First-principles data

crystal & symmetry & theory & stiffness matrix element C44 [GPa] & Poisson's ratio (Voigt–Reuss–Hill average) & polycrystalline P-wave velocity [km/s] & polycrystalline shear wave velocity [km/s] & Debye temperature from elastic wave velocities [K] \\
\hline
YAuInGa4 & P4/mmm, #123 & SevenNet-0 (machine-learned potential) & 5.35 & 0.437 & 3.108 & 1.039 & 128.3 \\